1. MnCoFe2 (space group P4/mmm), superlattice, 1/1 stacking: r²SCAN net spin moment 1.97 Bohr magnetons per atom
2. Eu2Li2Te2HF (space group P-4m2), superlattice, 1/1 stacking: mBEEF net spin moment 1.75 Bohr magnetons per atom
3. KFeO3 (space group Pm-3m): LAK net spin moment 0.91 Bohr magnetons per atom
4. MnRhCoAl (space group F-43m): r²SCAN net spin moment 1.08 Bohr magnetons per atom
5. Mn2FeIr2CoAlGa (space group Pmm2), superlattice, 1/1 stacking: r²SCAN+rVV10 net spin moment 1.41 Bohr magnetons per atom
6. TaTiCo6 (space group I4mm), 1 + 1 superlattice: r²SCAN (remark: doubtful) net spin moment 0.68 Bohr magnetons per atom
7. Ir4Co3Ni3 (space group Pmmn), superlattice, 2/2 stacking: r²SCAN (remark: doubtful) net spin moment 0.90 Bohr magnetons per atom
8. IrFe2Co2Ni (space group P2), superlattice, 1/1 stacking: PBEsol (remark: doubtful) net spin moment 1.31 Bohr magnetons per atom
9. TiFe2Al (space group P4/mmm): LDA net spin moment 0.00 Bohr magnetons per atom [lab value: TiFe2Al (phase not stated): saturation moment per atom 0.0275 μB (4.2 K)]
10. GdTi2Ir2 (space group I4/mmm): HSE06 net spin moment 1.66 Bohr magnetons per atom
11. CrIr3 (space group Pm-3m): r²SCAN+SOC net spin moment 0.37 Bohr magnetons per atom
12. MoWFe2Pt4 (space group P4/mmm), superlattice, 2/2 stacking: LDA net spin moment 0.79 Bohr magnetons per atom
13. AmOBr (space group P4/nmm): HSE06 net spin moment 2.00 Bohr magnetons per atom
14. Ce2NiZn3 (space group Pmm2): r²SCAN net spin moment 0.26 Bohr magnetons per atom
15. MnNi4Cu3 (space group P4/mmm): mBEEF net spin moment 0.67 Bohr magnetons per atom
16. Mn2Fe4SnSi (space group P4/nmm), superlattice, 2/2 stacking: r²SCAN net spin moment 1.54 Bohr magnetons per atom
17. ScFeSiSe (space group C2/m), superlattice, 2/2 stacking: BEEF-vdW net spin moment 0.54 Bohr magnetons per atom
18. Ta2Co3Ru (space group R-3m): PBEsol (remark: doubtful) net spin moment 0.07 Bohr magnetons per atom
19. Zr2Mn2Co2SnPb (space group P-4m2), superlattice, 1/1 stacking: rev-vdW-DF2 (remark: not the ground state; doubtful: the cells may be in different spin or electronic states, so their differences needn't come from the stated change) net spin moment 0.93 Bohr magnetons per atom
20. HfVSe4 (space group P-3m1): HSE06+D3(BJ) net spin moment 0.17 Bohr magnetons per atom
21. ScWFe (space group Imma): r²SCAN net spin moment 0.32 Bohr magnetons per atom
22. LaCmBr3Cl3 (space group P-6), superlattice, 1/1 stacking: PBEsol net spin moment 0.88 Bohr magnetons per atom
23. WFePt2 (space group P4/mmm): r²SCAN net spin moment 0.88 Bohr magnetons per atom
24. Ni6MnBi (space group Fm-3m), superlattice, 1/1 stacking: optPBE-vdW net spin moment 0.59 Bohr magnetons per atom